Computed values

Crystal	Symmetry	System	Functional	Remark	Result
CoSi	P213	free-standing 0.76 nm thick (111) film, 12 atomic layers, unlike faces with the top one Co-terminated and cut 0.71 Å above the next Si layer, with 3 N atoms/nm² adsorbed in an ordered layer on the top face	r2SCAN	magnetic here, unlike the bulk, perhaps spuriously; functionals differ widely on its moments	maximum magnetic moment per atomic site 1.04 Bohr magnetons; minimum atomic magnetic moment m_min (negative when opposite to the largest moment) -0.04 Bohr magnetons; net total of the atom-resolved magnetic moments (25-atom cell) 8.75 Bohr magnetons
wurtzite Zn₀.₆₇Mg₀.₃₃O doped with Ge (4.17% of cation sites), charge-compensated by cation vacancies (4.17% of cation sites)	-	fully relaxed, single Zn₂₈Mg₁₆Ge₂O₄₈ SQS	LDA	not checked against measurements	ε_11^S (static, ⊥ c) 7.78; low-frequency dielectric constant for E ∥ c, clamped cell 9.11
(110) surface of AlAs, otherwise clean	-	reaction AsH3(g) + Cl* → AsH2* + HCl(g) (exchange with a surface group; the molecule's H atom bonds to the surface group's Cl atom, and the rest of the molecule stays on the surface) at a surface Al atom, next to one H-capped As atom, supercell area 1.36 nm²	rev-vdW-DF2//r2SCAN+rVV10	not checked against measurements; the barrier may be largely the molecule's release from another site; the saddle may be that of another motion	activation energy from the adsorbed state 1.73 eV; TS energy relative to isolated reactants 0.84 eV; reverse activation barrier E_a,r with respect to the adsorbed products 0.07 eV; effective barrier with desorption included (largest climb from any state to a later one along the reaction path) 2.14 eV
reaction of the HF₂⁻ anion with Si(OH)₂F–OSiH₃ (model compound for SiO₂) that cleaves the Si–O linkage in water	-	A-type (associative) path, +1 explicit H2O, 1 M etchant	r2SCAN-D4/SMD//B3LYP-D4	this method missed its lab check; with so few waters the separated reactants lie too high, so the etchant seems too reactive	relative Gibbs energy of the pre-reactive complex (25 °C, separated reactants as zero) -4.1 kJ mol⁻¹; ΔG of TS1 for Si-F bond formation at 25 °C with respect to the separate reactants 15.2 kJ mol⁻¹; ΔG_IM relative to the sum of the isolated reactants (adduct intermediate, T = 25 °C) 2.2 kJ mol⁻¹; Gibbs energy of the Si–O cleavage/H-transfer transition state TS2 at 25 °C relative to the reactants at infinite separation 25.5 kJ mol⁻¹; ΔG(separated reactants → product complex) at 25 °C -18.4 kJ mol⁻¹
Si(100)-(2×1):H with one H bonded to each Si of every dimer	-	band of the skeletal bend at Mo bonded to three N and Si (mixed with the motion of the slab's own bonds; the lower in wavenumber of 2 such; one mode per cell) at the reacting site after the step Si-H* + Mo(NtBu)2(NMe2)2 → Si-Mo(NtBu)2(NMe2)* + HNMe2, lateral cell size 1.2 nm²	PBEsol	not checked against measurements; the product may have lower forms; less sure, as it couples to atoms that were held	out-of-plane IR intensity per cell 0.0 km/mol
SiO₂ (amorphous, low density)	-	one NO molecule	r2SCAN on r2SCAN+rVV10 geometries	not checked against measurements; the glass is a bond-switching model; the search can miss sites where the gas takes an electron or reacts	solution energy at the most stable site (relative to the free gas, negative if bound, median of 5 cells) -0.13 eV
the reaction SiH3Cl* → SiH3* + Cl* on Ru/Si-terminated CsCl-type RuSi(110) precovered with 12.3 F per nm²	-	0.97 nm² cell	RPBE//rev-vdW-DF2	not checked against measurements; the surface itself rearranges; the layer rearranges into a lower form than its reference; an adsorbed state may be short-lived; it may split as it lands; the layer has a lower arrangement that the search missed; may include a further rebuilding of the surface	reaction energy with each species adsorbed separately 0.97 eV
adsorbate-free Pt(111)	-	surface Pt atom (bonded to H and 9 Pt; level with the adsorbate-free surface's top heavy atom; one of 3 alike) beside the adsorbed product of the step GeH4 → GeH3* + H*, adsorbate coverage of 0.94 per nm²	RPBE ΔSCF on r2SCAN+rVV10 geometries	its lab check passed, but had no case like this; the program warned about the relaxation's electronic state; the product may have lower forms	Pt 4f7/2 binding energy (referenced to the Fermi level, calibrated to one measured line) 70.84 eV; ΔE_B(Pt 4f7/2) relative to the substrate line -0.23 eV
subsurface O interstitial in W(100)	-	1.2 O/nm², most stable site at depth ≤ 2.15 Å	RPBE on rescaled rev-vdW-DF2 geometries	the same calculation in rev-vdW-DF2 missed its lab check on pure metals	O absorption energy relative to H₂O(g) − H₂(g) (negative if exothermic) 2.91 eV; energy relative to adsorbed O 4.43 eV
Ni(PF₃)₄ adsorbate on Ni₂Al₃(101̄1), Al-terminated	-	-	r2SCAN+rVV10//rev-vdW-DF2	the same calculation in rev-vdW-DF2 missed its lab check on binding energies	harmonic ΔG_ads at 200 °C, 10 Pa 0.74 eV; harmonic ΔG_ads at 300 °C, 10 Pa 1.00 eV; harmonic ΔG_ads at 400 °C, 10 Pa 1.25 eV
amorphous In-Ga-Zn oxide (In:Ga:Zn = 2:1:1)	-	H atom (neighbours In at 2.02 Å (which has 5 O), Zn at 2.02 Å (3 O), In at 2.09 Å (4 O); nearest O at 2.43 and 2.54 Å) at an O vacancy with one H 2.0 Å away (charge 0; as H on metal; the missing O was bonded to 2 In and 2 Zn; the metals nearest to the vacant site are In at 2.1 Å, In at 2.2 Å, Zn at 2.2 Å, Zn at 2.4 Å and Zn at 3.4 Å)	LAK on r2SCAN geometries	a learned potential made the glass; it may ionize in a larger cell; this form is never the stable one in HSE06	s-orbital spin population in the atom's PAW sphere 0.015 electrons
Se/Se-interfaced GaSe-type In₂SeTe bilayer, atomic planes Te-In-In-Se-Se-In-In-Te from the bottom, sliding AbbA BccB to AbbA CaaC	-	anion positions in capital letters, lowest atomic plane first	HSE06-D3(BJ) on r2SCAN+rVV10 geometries	not checked against measurements	Δ(V_vac,top − V_vac,bottom) -55.2 mV; out-of-plane 2D switchable polarisation (magnitude of ΔP_z/2) 0.244 pC/m